Simulation summary

At the r²SCAN level, a-B2O3–Li2O–SiO2–P2O5 (31 mol% B2O3, 23.8 mol% Li2O, 41.3 mol% SiO2, 4 mol% P2O5) (remark: a learned potential made the glass) shows an εs of 5.30. At the r²SCAN level, amorphous B43Al33Si24 oxynitride with 35% N (remark: a learned potential made the glass) shows an εs of 5.93. According to r²SCAN, a-As38Te33Se29 (at.%) (remark: a learned potential made the glass) has an εs of 16.9. At the r²SCAN level, amorphous Si50B44Li6 oxide (remark: a learned potential made the glass) shows an εs of 3.86. According to r²SCAN, a-HfO2–La2O3 (88.9 mol% HfO2, 11.1 mol% La2O3) (remark: a learned potential made the glass) has an εs of 21.2. At the r²SCAN level, amorphous Si72B28 oxide (remark: a learned potential made the glass) shows an εs of 3.75. At the r²SCAN level, amorphous Si72P28 oxide (remark: a learned potential made the glass) shows an εs of 4.17. According to r²SCAN, a-Ge30Te21S49 (at.%) (remark: a learned potential made the glass) has an εs of 8.73.